DFT results

Task: estimate the r2SCAN meta-GGA result for Ca8La12Fe8AgC12Sb7 [Fm-3m].
Answer: maximum magnetic moment on an individual atom 1.07 μ_B, saturation magnetization 0.00 T, abs((N_↑ − N_↓)/(N_↑ + N_↓)) at EF 0.00 % and E(lowest non-FM order) − E(FM) -8 meV per magnetic atom

Task: estimate the r2SCAN meta-GGA result for MgFeCu2 [P-1] (remark: the magnetic order is undecided).
Answer: maximum magnetic moment on an individual atom 2.94 μ_B, saturation magnetization 0.58 T, abs((N_↑ − N_↓)/(N_↑ + N_↓)) at EF 23 % and E(lowest non-FM order) − E(FM) 0.0 meV per magnetic atom

Task: estimate the r2SCAN meta-GGA result for trigonal La₇B [P3̄1m] (remark: the magnetic order is undecided).
Answer: maximum magnetic moment on an individual atom 0.18 μ_B, saturation magnetization 0.00 T, abs((N_↑ − N_↓)/(N_↑ + N_↓)) at EF 15 % and E(lowest non-FM order) − E(FM) 0.0 meV per magnetic atom

Q: What does r2SCAN meta-GGA give for Mg2WFe [Cmcm]?
A: The maximum magnetic moment on an individual atom is 1.92 μ_B, the saturation magnetization is 0.00 T, the abs((N_↑ − N_↓)/(N_↑ + N_↓)) at EF is 0.00 % and the E(lowest non-FM order) − E(FM) is -36 meV per magnetic atom.